Simulation summary

compound, space group, system, functional, remark, result, experiment
WSeTe, P3m1, -1.2% (0001) biaxial strain, rev-vdW-DF2, -, lattice parameter a 3.377 angstrom; unit-cell parameter c 27.52 angstrom; theoretical density 9.539 g/cm3; average nearest-neighbor distance 2.618 angstrom; shortest W–X distance (X in the first shell) 2.545 angstrom; maximum distance from W to its first-shell neighbors 2.719 angstrom, -
MgCdO2, P4/mmm, -, GGA-PBE, doubtful: it includes the strain energy of another functional's geometry, formation enthalpy -1.7 eV/atom, -
Mg7SSe6, Imm2, -, PBE+D3(BJ), without LO-TO splitting, maximum zone-center phonon frequency (no LO-TO splitting) 366 cm⁻¹, -
CoCu4, P-1, -, GGA-PBE, doubtful: it includes the strain energy of another functional's geometry, formation enthalpy 0.1 eV/atom, -
CaMg2N2, P-3m1, -, PET-OMat-S (machine-learned potential), without LO-TO splitting, maximum zone-center phonon frequency (no LO-TO splitting) 474 cm⁻¹, -
8H-ZnS, P63mc, "+4.5% uniaxial strain along [0001], other dimensions held", HSE06@PBE, -, calculated minimum direct energy gap 2.824 eV, "unstrained ZnS (8H, P63mc): band gap 3.83 eV"
Ti2Nb2MoN5, Cm, +2.4% (001) biaxial strain, PET-OMAD-S (machine-learned potential), -, ΔE vs. the undeformed cell 15.25 meV atom⁻¹; average in-plane stress (tensile positive) 9.685 GPa, -
cubic K3Bi, Fm-3m, -, MS2, doubtful: it includes the strain energy of another functional's geometry, formation enthalpy -0.3 eV/atom, K3Bi (P63/mmc): formation enthalpy -226.5 kJ/mol
CuSbF4, R-3m, -, PBEsol+U, doubtful, harmonic average of the effective mass of holes over crystal directions 5.348 mₑ, -
RbKPtI6, F-43m, -, GGA-PBE, doubtful: the gap is so narrow that the bands may be inverted, electron effective mass m* 0.29 mₑ, -
GaAlBP3, P3m1, -, GGA-PBEsol, -, lattice parameter a 3.628 angstrom; unit-cell parameter c 9.101 angstrom; theoretical density 3.207 g/cm3; average nearest-neighbor distance 2.163 angstrom, -
Ni2GeSi, P21/m, pressure: 7.5 GPa, GGA-PBE, -, density of states within about 0.2 eV of the Fermi energy 0.268 states/eV per atom, -
AlCu, R-3m, +1.2% uniaxial strain along [0001], EAM (force field), without LO-TO splitting, maximum zone-center phonon frequency (no LO-TO splitting) 301 cm⁻¹, -
Fe3RuPtNi, P3m1, -, LDA, not the ground state, volume 12 Å³/atom, -
ReB2, P63/mmc, pressure: 8 GPa, optB88-vdW, -, calculated E_g 0.0 eV, -
NiSi, Pmmn, -, r2SCAN+rVV10, -, density of states within about 0.2 eV of the Fermi energy 0.268 states/eV per atom; average v_F 5.945 10⁵ m/s, -